DFT results

compound & system & method & remark & result \\
\hline
non-crystalline In–Ga–Zn oxide with [In]:[Ga]:[Zn] = 3:2:1 & 12 Zn atoms, quenched structure 5, no defects & HSE06 on r²SCAN geometries & such values missed their lab check; a learned potential made the glass & average absolute nuclear quadrupole coupling constant C_Q of ⁶⁷Zn across all sites 20.5 MHz; magnitude of the ⁶⁷Zn quadrupole coupling constant C_Q averaged over the 6 atoms with 4 O nearest neighbors 23.0 MHz; magnitude of the ⁶⁷Zn quadrupole coupling constant C_Q averaged over the 5 atoms with 5 O nearest neighbors 17.7 MHz \\
non-crystalline In–Ga–Zn oxide with [In]:[Ga]:[Zn] = 2:1:3 & 36 Zn atoms, quenched structure 7, no defects & r2SCAN & such values missed their lab check; a learned potential made the glass & average absolute nuclear quadrupole coupling constant C_Q of ⁶⁷Zn across all sites 22.0 MHz; magnitude of the ⁶⁷Zn quadrupole coupling constant C_Q averaged over the 30 atoms with 4 O nearest neighbors 22.1 MHz; magnitude of the ⁶⁷Zn quadrupole coupling constant C_Q averaged over the 5 atoms with 5 O nearest neighbors 15.8 MHz \\